At the r2SCAN+rVV10 level, the reaction HBpin → B(pin)* + H* (HBpin = pinacolborane) on clean (111) surface of copper (slab cell with a surface area of 0.88 nm²) shows a B–H separation at the saddle point for the bond that breaks of 1.70 angstrom, a lower bound on ν_imag of the transition state of 679 1/cm and a ZPE(TS) − ZPE(separated reactants) of -0.16 eV.
At the r2SCAN+rVV10 level, the reaction B2H6 → H* + B2H5* (dissociative adsorption) on bare W(110) (1.13 nm² cell) (remark: other bonds change too; the saddle covers only a later part of the step) shows a R(B-H) in the transition-state geometry, bond broken of 1.68 angstrom and a lower bound on ν_imag at the transition state of 427 1/cm.
At the r2SCAN+rVV10 level, the reaction BH3 → BH2* + H* (dissociative adsorption) on bare Mo(110) (1.12 nm² cell) shows a R(B-H) in the transition-state geometry, bond broken of 1.79 angstrom and a lower bound on ν_imag at the transition state of 662 1/cm.